DFT results

[r2SCAN+rVV10] K₂Sb₄S₇ [C2/c]: bulk modulus = 23 GPa
[HSE06] Mg2ZnSeS2 [Cmc21]: calculated least direct gap = 3.88 eV, calculated band gap with spin-orbit coupling = 3.81 eV
[r2SCAN] TiNb₃Ni₁₂(010) surface [Pmm2], no spin: surface energy = 2.70 J/m²
[r2SCAN+rVV10] Tb3SnTe2 [C2/c] (remark: 4f moments left out): magnetic moment = 0.00 μB per atom
[r2SCAN] Dy2CdTe4 [Fd-3m]: volume = 35.5 Å³ per atom
[r2SCAN] Lu2UO6 [P2/c], (21-1) surface: surface energy = 0.91 J/m²
[r2SCAN, against HSE06's band edges] Al2SnO4 [Ama2], interstitial Na: defect's donor level, below the conduction-band bottom = 1.25 eV, defect's deepest level, from the nearer band edge = 1.25 eV
[r2SCAN] LiNi₂F₅ [Cmcm]: magnetic moment = 0.00 μB per atom
[r2SCAN] Gd₂HgS₄ [I4̄2d]: volume = 25.4 Å³ per atom
[r2SCAN] TiNbC₂(011̄8) surface [R3̄m]: adsorption energy of whole H2O in r2SCAN = -0.62 eV
[r2SCAN] AgB₃O₅(100) surface [Pna2₁]: surface energy = 1.16 J/m²
[r2SCANh] Be16SnGe15As32 [P-4]: formation energy = -0.26 eV per atom